Mg2CdZnO4 (P4/mmm), neutral Zn vacancy, 32-atom cell | MS0 (remark: doubtful: the moment doesn't fit the electron count, so bands are partly filled on this k-mesh) | cell spin magnetic moment 1.877 Bohr magnetons | largest local spin magnetic moment μ_spin 0.171 Bohr magnetons
Sc2InAl3N6 (scandium indium aluminum nitride) (No. 164), N(i)⁰, 48-atom simulation cell, with respect to the elemental phases | LDA (remark: doubtful: it includes the strain energy of another functional's geometry) | defect formation enthalpy ΔH_f 3.1 eV
AgMnSe2 (silver manganese selenide) (No. 164), (10-10) facet, film 13.0 angstroms in thickness | optB88-vdW (remark: doubtful: it includes the strain energy of another functional's geometry) | surface energy per unit area 0.6 J/m^2
In2Te (indium telluride) (No. 12), (110) facet, film 12.4 angstroms in thickness | MACE-MPA-0 (machine-learned potential) (remark: doubtful) | surface energy per unit area 0.2 J/m^2
γ-gallium selenide (R3m), rhenium substituting for selenium (site 2 of 2), substitution level 1/14 | BEEF-vdW (remark: doubtful: differences from other cells or methods may come from unequal k-meshes, smearings or other settings) | largest local spin magnetic moment μ_spin 2.386 Bohr magnetons
MnFe2Al3 intermetallic, film, in (101) orientation,, approximately 8 Å thick, {310} in cubic notation, with indium replacing the outermost aluminum | AM05 | vacuum work function 3.8 eV
Cr5Fe3 intermetallic (No. 65), (010) facet, film 7.9 angstroms in thickness | r2SCAN+rVV10 (remark: doubtful: the cells may be in different spin or electronic states, so their differences needn't come from the stated change) | vacuum work function 5.0 eV
TiNb2Mn3 intermetallic (No. 123) | PBEsol (remark: doubtful) | net magnetization 0.0 μ_B/atom
hexagonal Ta2N (No. 162), B(N) (site 2 of 2), substituted fraction x = 1/9 | r2SCAN | lattice parameter a 5.316 angstrom | c 4.930 angstrom | ⟨d⟩ from the doped site to its 6 NNs 2.199 angstrom | relative change in mean atomic volume 0.930 %
TaTi4C5 (tantalum titanium carbide) (No. 87), V(Ti)⁰, periodic cell with 30 atoms | HISS | N(E) within ~0.4 eV of E_F 0.192 states/eV per atom
Sr2FeTaO6 (strontium iron tantalum oxide) (No. 225), V(O)⁰, periodic cell with 30 atoms | r2SCAN+rVV10 (remark: not the ground state) | cell spin magnetic moment 13 Bohr magnetons
GaAl2As3 (Pmn21) | r2SCAN | E_form -0.6 eV per atom
B2 PdCu (No. 221), Al(Pd), substituted fraction x = 1/16 | r2SCAN | N(E) within ~0.4 eV of E_F 0.468 states/eV per atom
Cd4S3Te (No. 8) | evGW0@r2SCAN | lowest photon energy hν with α ≥ 10 μm⁻¹ 3.273 eV | reflectance at 589 nm 19.60 % | RI at 589 nm 2.583 | absorption index k at 589 nm 0.114 | RI at 193 nm 2.364 | absorption index k at 193 nm 1.922
MgInSnBi (P4mm), (110) surface, 7.3 Å film | LDA | N(E) within ~0.2 eV of E_F 0.545 states/eV per atom
TiNi3Al4 (I4/mmm), (100) surface, 5.8 Å film | HSEsol | computed bandgap energy 0.0 eV